First-principles data

| Compound | Space group | Case | Method | Result |
|---|---|---|---|---|
| beta-PbO2 | - | (100) in-plane biaxial strain of -1.2% | LDA | elastic strain energy 1.123 meV per atom; direction-averaged in-plane stress σ_ip (positive for tension) -1.399 GPa |
| trigonal ordered Si0.5Ge0.5 | P3m1 | (0001) in-plane biaxial strain of +4.5% | PET-MAD-S 1.6 (machine-learned potential) | elastic strain energy 44.98 meV per atom; direction-averaged in-plane stress σ_ip (positive for tension) 6.994 GPa |
| orthorhombic Bi2SiO5 | Cmc21 | ε_[100] = -2%, uniaxial | r2SCAN+D3(BJ)-ATM+SOC | elastic strain energy 1.643 meV per atom; longitudinal stress in uniaxial tension (+) or compression (−) -1.882 GPa |
| cubic AlN | F-43m | ε_[111] = -1.5%, uniaxial | PBEsol+D3(BJ) | elastic strain energy 3.173 meV per atom; longitudinal stress in uniaxial tension (+) or compression (−) -6.309 GPa |